Computed values

Within r²SCAN, CsScH₂P₂O₈ [P2₁/c] is found to have a shortest distance from P to its first shell of neighbours of 1.515 Å and a longest distance from P to its first shell of neighbours of 1.606 Å. Po₃AsP [P2/c] was studied in r2SCAN+D3(BJ), where its shortest distance from P to its first shell of neighbours equals 2.700 Å and its longest distance from P to its first shell of neighbours equals 3.175 Å.